Relaxed structures from a DFT study of the aqueous cleavage of the Si-O bond of SiF3-OHf(OH)3 (a cluster model of a silicate of Hf) by OH⁻; 3 further explicit waters

They can include metastable forms and fragments. Learned potentials proposed many of the starting structures.

The reactants' complex (3 F, 10 H, 1 Hf, 8 O and 1 Si atoms, charge -1, singlet), relaxed in B3LYP-D4 in a continuum of water:
23
pbc="F F F"
O 2.913 -0.375 -1.332
Hf 1.408 -0.026 -0.022
O -0.369 0.376 1.439
O 0.927 -2.037 0.422
O -0.142 -0.186 -1.473
Si -1.587 -0.431 -1.99
F -1.88 0.252 -3.409
F -2.756 0.125 -1.049
F -1.957 -1.972 -2.218
O 1.225 2.057 -0.336
O -1.597 -2.043 1.211
O 2.667 0.167 1.557
O -1.189 2.786 0.468
H 2.793 -0.566 -2.271
H -0.88 1.184 1.187
H 1.507 -2.492 1.049
H -0.998 -0.385 1.481
H 2.457 0.337 2.484
H -1.712 -2.566 2.017
H 1.898 2.623 0.067
H -0.647 -2.196 0.924
H -1.801 2.74 -0.282
H -0.278 2.627 0.076

The products' complex (3 F, 10 H, 1 Hf, 8 O and 1 Si atoms, charge -1, singlet), relaxed in B3LYP-D4 in a continuum of water:
23
pbc="F F F"
O -2.268 1.524 -1.493
Hf -1.968 -0.288 -0.592
O 0.086 -0.138 -1.713
O -2.653 -1.482 -2.092
O -0.985 -1.751 0.397
Si 2.673 -0.322 1.115
F 1.649 -1.668 1.287
F 3.728 1.01 0.96
F 3.857 -1.149 1.888
O -3.665 -0.196 0.525
O 1.584 0.584 2.013
O -0.884 1.06 0.985
O 2.522 -0.458 -0.549
H -1.647 2.249 -1.64
H 3.061 0.181 -1.041
H 0.211 0.659 -2.25
H -0.001 0.832 1.375
H 0.955 -0.306 -1.266
H 1.888 1.486 2.195
H -0.072 -1.768 0.731
H -0.852 2.007 0.78
H -3.928 -0.902 1.131
H -3.292 -1.164 -2.745

An intermediate (3 F, 10 H, 1 Hf, 8 O and 1 Si atoms, charge -1, singlet), relaxed in B3LYP-D4 in a continuum of water:
23
pbc="F F F"
O 1.704 -0.767 -0.225
Hf 0.918 1.079 0.944
O 0.033 1.604 -1.159
O 0.129 2.797 1.694
O -0.789 -0.018 1.013
Si -2.119 -0.767 0.467
F -2.126 0.137 -1.044
F -3.586 -0.084 0.781
F -2.315 -1.743 1.867
O 1.75 0.321 2.633
O -2.037 -2.15 -0.496
O 2.572 1.998 0.185
O 0.206 -2.009 -2.036
H 2.598 -0.678 -0.589
H 0.595 1.436 -1.931
H -0.699 2.794 2.193
H -0.793 1.073 -1.283
H 2.904 2.064 -0.719
H 0.016 -1.439 -2.797
H 2.595 0.641 2.978
H -2.049 -2.97 0.02
H -0.659 -2.101 -1.562
H 1.152 -1.216 -0.931

An intermediate (3 F, 10 H, 1 Hf, 8 O and 1 Si atoms, charge -1, singlet), relaxed in B3LYP-D4 in a continuum of water:
23
pbc="F F F"
O -1.257 -2.074 -1.966
Hf -0.106 -0.44 -1.673
O 0.883 1.5 -1.023
O 1.601 -1.242 -2.379
O 0.553 -0.894 0.379
Si 0.562 -0.259 2.121
F 0.097 -1.823 2.654
F 0.635 0.286 3.738
F 2.202 -0.746 2.191
O -0.673 0.614 -3.295
O 1.027 1.328 1.503
O -1.821 0.398 -0.45
O -1.15 0.195 1.976
H -2.19 -2.131 -1.717
H 0.955 1.529 0.004
H 0.486 2.334 -1.314
H -1.618 0.353 0.564
H -1.724 -0.455 2.405
H 0.589 2.048 1.976
H 1.168 -1.641 0.339
H -2.072 1.312 -0.65
H -0.424 1.524 -3.506
H 2.277 -1.717 -1.878

An intermediate (3 F, 10 H, 1 Hf, 8 O and 1 Si atoms, charge -1, singlet), relaxed in B3LYP-D4 in a continuum of water:
23
pbc="F F F"
O 2.706 -0.22 -2.374
Hf 1.31 -0.075 -0.928
O -0.401 0.353 -2.468
O 1.364 1.957 -0.794
O -0.562 0.208 0.55
Si -2.184 -0.195 0.744
F -2.151 0.344 2.361
F -3.29 0.964 0.39
F -2.246 -0.698 -0.897
O 0.556 -1.957 -1.089
O -2.699 -1.712 1.187
O 2.468 -0.357 0.744
O 1.025 0.926 2.628
H 2.902 -1.038 -2.85
H -2.806 -1.823 2.143
H -0.551 1.294 -2.649
H 1.698 0.489 2.041
H 1.271 1.863 2.642
H -1.239 0.011 -2.081
H -0.146 0.568 1.378
H 2.708 -1.25 1.031
H -0.37 -2.23 -1.058
H 0.64 2.579 -0.65

An intermediate (3 F, 10 H, 1 Hf, 8 O and 1 Si atoms, charge -1, singlet), relaxed in B3LYP-D4 in a continuum of water:
23
pbc="F F F"
O -2.311 -2.602 -0.202
Hf -1.54 -0.731 -0.031
O 0.02 -1.231 -1.384
O 0.031 -1.491 1.482
O -0.223 1.103 0.174
Si 1.503 1.618 0.139
F 1.084 2.858 -0.956
F 3.139 2.049 0.013
F 1.264 2.656 1.452
O -2.625 -0.225 1.606
O 1.881 0.236 1.125
O -2.712 0.295 -1.324
O 1.762 0.517 -1.389
H -1.976 -3.25 -0.836
H 0.369 -2.131 -1.438
H 1.042 -0.275 -1.442
H 1.695 1.019 -2.217
H 0.832 -0.867 1.42
H 2.806 -0.037 1.074
H -0.789 1.88 0.059
H -2.575 0.322 -2.28
H -2.417 -0.235 2.548
H -0.259 -1.478 2.407
